Task: estimate the DFT-r2SCAN result for HfAgCuRb2Te4 (C222, #21) (under an applied pressure of 1 GPa).
Answer: average volume per atom 32.4 Å³ per atom

Task: estimate the EV93 result for ordered In0.5Al0.5Cl3 (C2, #5).
Answer: me* 1.13 m_e